compound, symmetry, functional, result, observed
triclinic TeO₂ (tellurium(IV) oxide), "P-1, triclinic", r²SCAN+rVV10, shear modulus 18.4 GPa; E-modulus 47.3 GPa; negative ratio of transverse to axial strain 0.29; density 5.87 g/cc; bulk modulus under hydrostatic loading 33.5 GPa; universal anisotropic index 8.2, "TeO2 (P41212): density = 5.75 g/cm³; TeO2 (amorphous): Young's modulus = 50.7 GPa (298 K, ultrasonic); TeO2 (paratellurite, P41212): shear modulus = 20.4 GPa (298 K, isotropic average), bulk modulus = 45 GPa (298 K, adiabatic); TeO2 (tetragonal, P41212): Poisson's ratio = 0.31 (298 K, Hill average from single-crystal constants, ultrasonic pulse)"
orthorhombic ZrTaCo₂, "Amm2, orthorhombic", r²SCAN, Weiss temperature -126 K, -
hexagonal BaSnSb, "P-6m2, hexagonal", r²SCAN+rVV10, λ_dip (reflectance) 700 nm; R at the reflectance dip 40 %, -
cubic MnRuPtAl, "F-43m, cubic", r²SCAN, "free-carrier plasma frequency 3.21 eV; vF,rms 4.18 ×10⁵ m/s; resistivity–mean free path product (ρλ) 20.6 ×10⁻¹⁶ Ω m²", -
monoclinic Rb₂Ni₂PuS₄, "C2/m, monoclinic", HSE06, calculated bandgap energy 0.00 eV, -
trigonal RbK₃(TeO₃)₂, "P-3, trigonal", r²SCAN, average net Bader charge per Rb atom 0.85 e; average net Bader charge per K atom 0.86 e; average net Bader charge per Te atom 2.13 e; average net Bader charge per O atom -1.28 e, -
orthorhombic RbSnCl₃ (rubidium trichlorostannate), "Pnma, orthorhombic", r²SCAN+rVV10, energy above the convex hull 1 meV per atom; cohesive energy (E_coh) 3.33 eV per atom; density 3.56 g/cc; formation energy E_f calculated with spin–orbit coupling (SOC) -1.681 eV per atom, -
monoclinic RuAsSe, "P2₁, monoclinic", HSE06, calculated bandgap energy 1.69 eV, -